{"compound": "amorphous InGaZnO4", "system": "Ga atom (neighbours O at 1.85, 1.85 and 1.86 Å; H at 1.61 Å; nearest metal Zn at 2.81 Å; 1.61 Å from the defect) at an O vacancy holding one H (charge +1; as H on metal; the missing O was bonded to 2 Ga and 2 Zn; nearest metals Zn at 1.7 Å, Ga at 1.7 Å, Ga at 2.3 Å, Zn at 2.6 Å and Zn at 3.6 Å)", "method": "DFT (r2SCAN)", "remark": "not checked against measurements; a learned potential made the glass; without the cell's charged background, about 0.2 eV higher per unit of positive charge; with the core hole its sign may differ", "Ga 1s binding energy shift in the initial-state approximation, relative to the Ga mean in the pristine film [eV]": 0.24, "Ga 1s binding energy shift without final-state effects, relative to the same atom in the absence of the defect [eV]": 0.09}